According to r²SCAN, a 2D form of HfSnSe₄ (using the HfSnS₄ cell parameters) (remark: doubtful) has a work function of 5.82 eV.

At the PBE level, a 2D form of TaSnSSe₃ shows a work function of 5.27 eV.

According to r²SCAN, a 2D form of BaSnSe₂Te (remark: doubtful) has a work function of 5.63 eV.

According to LDA, a sheet of HfVS4 (+1.6% uniaxial strain in its plane, at right angles to a shortest lattice vector, other dimensions held) has a work function of 5.97 eV.

According to WC+SOC, a 2D form of TiSnSSe₃ (uniaxially strained by +3% along a shortest lattice vector) has a work function of 5.92 eV.

At the revPBE level, a 2D form of TiSSe (uniaxial strain of +2.4% in the sheet plane, transverse to the shortest primitive vector, no Poisson relaxation) shows a work function of 5.37 eV.

At the LDA level, a 2D form of Ge₄S₄Te₃Se (remark: doubtful) shows a work function of 4.89 eV.

At the LDA level, a sheet of NbSe2 (+2.4% biaxial strain in its plane) shows a work function of 5.87 eV.

At the PBE level, a 2D form of TiSnS₂Se₂ (in-plane εxx = εyy = +4.5%) shows a work function of 6.10 eV.

According to WC, a 2D form of Zr₂SSe₂Te (in-plane εxx = εyy = +1%) has a work function of 5.10 eV.

According to PBE, a 2D form of ordered FeS₀.₅Se₀.₅ (uniaxially strained by -1.5% along a shortest lattice vector) (remark: doubtful: the k-mesh, or the interpolation on it, may be too coarse) has a work function of 4.53 eV.

According to r²SCAN, a 2D form of NbWTe₄ (in-plane εxx = εyy = +3%) has a work function of 5.09 eV.

At the WC level, a 2D form of TaVNb₂S₈ (in-plane εxx = εyy = -1.2%) shows a work function of 5.47 eV.

At the r²SCAN level, a 2D form of LaI₂ (lanthanum diiodide) shows a work function of 3.81 eV.

According to LDA, a sheet of MnPTe3 (-3% biaxial strain in its plane) has a work function of 4.34 eV.

At the r²SCAN level, a 2D form of CoPd₅Cl₂ shows a work function of 5.89 eV.